{"compound": "Cu₃O", "space_group": "P6₃22", "method": "vdW-DF-C09", "volume [Å³ per atom]": 11}
{"compound": "Al2SeSBr2", "space_group": "P-1", "method": "r²SCAN+D3(BJ)", "energy of formation [eV per atom]": -1.3}
{"compound": "LiNa₂Sb", "space_group": "F-43m", "method": "DFT (r2SCAN)", "volume [Å³ per atom]": 23}
{"compound": "rhombohedral LaGaO3", "space_group": "R-3c", "method": "DFT-LDA", "static permittivity": 31, "experiment": "LaGaO3 (perovskite, Pnma): static permittivity 25 (298 K)"}
{"compound": "InGaNBi", "space_group": "P3m1", "method": "PET-OMAD-S (machine-learned potential)", "volume [Å³ per atom]": 22}
{"compound": "ordered MgAu₂Se₀.₅S₃.₅", "space_group": "P1", "method": "PET-OMat-S (machine-learned potential)", "energy of formation [eV per atom]": -0.4}
{"compound": "CuAu₂SbSe₄", "space_group": "I-42m", "system": "P = 1 GPa", "method": "TM", "density of states within about 0.2 eV of the Fermi level [states/eV per atom]": 0.447}
{"compound": "ordered CsMg₀.₅Cd₀.₅As", "space_group": "P-4m2", "method": "DFT (r2SCAN)", "hole mass (harmonic mean over directions) [m_e]": 0.552}
{"compound": "Sn₂ScY", "space_group": "Amm2", "method": "DFT (PBEsol)", "bulk modulus [GPa]": 74}
{"compound": "L12 Fe₃Ge", "method": "DFT-LDA", "net moment [μB per atom]": 1.6, "experiment": "saturation moment per atom 1.65 μB (cubic L1_2 (ε1), 0 K)"}
{"compound": "AuRbCsCl", "space_group": "R3m", "method": "DFT (r2SCAN)", "lattice constant a [Å]": 4.881, "lattice constant c [Å]": 24.51, "density [g/cm³]": 4.441, "mean distance to the nearest neighbour [Å]": 3.419, "mean distance from Rb to its 6 nearest neighbours [Å]": 3.420}
{"compound": "CaRbH₂F", "space_group": "P4/mmm", "method": "DFT (PBEsol)", "lowest optical phonon at the zone centre (negative if imaginary) [cm⁻¹]": 65.24}
{"compound": "Au₂SiS₃", "space_group": "Cc", "method": "optB88-vdW", "volume [Å³ per atom]": 22}
{"compound": "PbH₂CdO₂Cl₂", "space_group": "P3m1", "method": "revM06", "theoretical smallest direct gap [eV]": 5.945}
{"compound": "LuY₂LaO₆", "space_group": "P3m1", "system": "-1.5% biaxial strain in (0001), no Poisson relaxation", "method": "DFT (r2SCAN)", "static permittivity": 19}
{"compound": "Y4Al2O", "space_group": "I4/mmm", "method": "MACE-MPA-0 (machine-learned potential)", "energy of formation [eV per atom]": -1.1}